Simulation summary

AlN, pair made of the Al vacancy and Si incorporated on the Al sublattice (VAl–SiAl), charge +1, spin 3/2, about C1 symmetry, nucleus: Al with 4 N at 1.87 to 1.92 Å, 5.05 Å from the atom with the most spin by r2SCAN on HSE06 geometries (remark: the ground state is unsure) -> quadrupole coupling eQVzz/h of ²⁷Al -2.99 MHz, net spin on the atom (in its Voronoi cell) -0.002 electrons
alpha-Al2O3 [R-3c], Mg on Al's site next to Zr on Al's site, charge +1, spin 1/2, about C1 symmetry, nucleus: Al with 6 O at 1.85 to 1.96 Å, 1.94 Å from the atom with the most spin by HSE06 -> quadrupole coupling eQVzz/h of ²⁷Al 4.10 MHz, field-gradient asymmetry η 0.77, net spin on the atom (in its Voronoi cell) -0.004 electrons, net s spin on the atom (in its PAW sphere) -0.002 electrons, net p spin on the atom (in its PAW sphere) -0.003 electrons, net d spin on the atom (in its PAW sphere) -0.001 electrons
monoclinic ZrO2 [P21/c], Al on Zr's site next to N on O's site, charge +3, spin 1/2, on the O site with 3 Zr at a mean 2.09 Å, about C1 symmetry, nucleus: Al with 4 O at 1.81 to 1.89 Å and 1 N at 1.92 Å, part of the defect, 1.92 Å from the atom with the most spin by PBEsol on HSE06 geometries -> quadrupole coupling eQVzz/h of ²⁷Al 10.6 MHz, net spin on the atom (in its Voronoi cell) 0.013 electrons
α-quartz GeO2, pair made of the O vacancy and Al incorporated on the Ge sublattice (VO–AlGe), charge 0, spin 1/2, about C1 symmetry, nucleus: Al with 4 O at 1.69 to 1.97 Å, part of the defect, 4.35 Å from the atom with the most spin by r2SCAN on HSE06 geometries -> quadrupole coupling eQVzz/h of ²⁷Al 16.6 MHz, net spin on the atom (in its Voronoi cell) 0.001 electrons